Computed values

We ran HSE06-D3(BJ)//r2SCAN+rVV10 on the reaction O-H* + O-Ti(OiPr)3* → (O)2Ti(OiPr)2* + iPrOH (later ligand exchange; following O-H* + Ti(OiPr)4 → O-Ti(OiPr)3* + iPrOH; the grafted Ti is bonded to one O and one OH of the surface) on amorphous InGaZnO4 with 6.9 OH per nm² (1.16 nm² cell) (remark: r2SCAN+rVV10 missed its lab check on barriers; a higher saddle may lie on the way; one patch of a glass that a learned potential made) and found that its activation barrier is 0.64 eV, its reverse barrier (from the adsorbed products) is 0.61 eV and its overall barrier (largest rise from any state to a later one, desorption included) is 0.90 eV.

When HBr adsorbate on (2×1)-reconstructed diamond(100) terminated by one H per surface dimer atom (adsorbed as the whole molecule, 0.99 per square nanometre) is calculated with RPBE-D3//r2SCAN+rVV10 (remark: not checked against measurements), the adsorption energy (negative if bound) is -0.19 eV.

When an arsenic dopant on an oxygen site (AsO) in baddeleyite-type HfO$_{2}$ (O site with Hf coordination number 3 and average bond distance 2.08 Å, supercell moment 1 μB for charge +2, 0 μB for charge +1, metastable atomic arrangement for charge +1) is calculated with HSE06 (remark: it has rearranged away from the named sites; one charge is never the lowest (negative U); the host also self-traps holes; such energies were too low in their lab check), the vertical emission energy if radiative (hole capture at charge +1) is 1.82 eV and the vertical photoionization energy (hole release from charge +2) is 3.67 eV.

We ran r2SCAN-D4/SMD//B3LYP-D4 on the aqueous oxidation of the Si-Si bond of Si(SiH3)(PH2)(OH)-SiH3 (a cluster model of silicon with phosphorus) by H2O2 (3 further explicit waters, etchant at 1 mol/L, an alternative to the lowest path found, multistep oxidation) (remark: this method missed its lab check) and found that its Gibbs energy barrier at 25 °C (largest rise from the reactants or any minimum reached first) is 66.9 kJ/mol.

We ran PBEsol ΔSCF on r2SCAN+rVV10 geometries on a surface O atom (bonded to 3 Ru; 1.2 Å below the surface's top heavy atom; one of 12 alike) of bare RuO2(110) and found that its core-level O 1s binding energy (from the Fermi level, calibrated to one measured line) is 530.06 eV and its core-level O 1s binding-energy shift (relative to the substrate's own line) is 0.22 eV.

We ran optB88-vdW//rev-vdW-DF2 on the reaction NiCp(NO)* + H* → Ni(NO)* + CpH* on Al/Ni-terminated NiAl(110) (remark: this method puts whole depositions too far uphill) and found that its reaction energy (each species adsorbed separately) is 1.58 eV.

When the reaction OH* + AcOH → OAc* + H2O (AcOH = acetic acid) on a-TiO$_{2}$ with a surface OH coverage of 4.1 per nm² (1.46 nm² supercell, gas pressure 10 Pa) is calculated with transition-state theory on ωB97M-V//r2SCAN+rVV10 (remark: r2SCAN+rVV10 missed its lab check on sticking probabilities; one patch of a glass that a learned potential made), the log10 of the net rate per site in s⁻¹, ignoring competing reactions (150 °C) is 4.5, the log10 of the net rate per site in s⁻¹, ignoring competing reactions (250 °C) is 4.5, the log10 of the net rate per site in s⁻¹, ignoring competing reactions (350 °C) is 4.4 and the log10 of the net rate per site in s⁻¹, ignoring competing reactions (450 °C) is 4.4.

We ran dielectric-dependent range-separated hybrid r2SCAN on Cl on Se's site in free-standing monolayer 1T-PtSe2 and found that its highest stable charge is 1 e and its lowest stable charge is -1 e.